First-principles data

At the r²SCAN level, orthorhombic ordered IrGa0.5Al1.5 in No. 26 shows a DOS(E_F) (with SOC) of 0.23 per eV per atom.
According to r²SCAN, tetragonal Sr2Ir3CuGa4 in No. 115 has a formation energy of -0.55 eV atom⁻¹.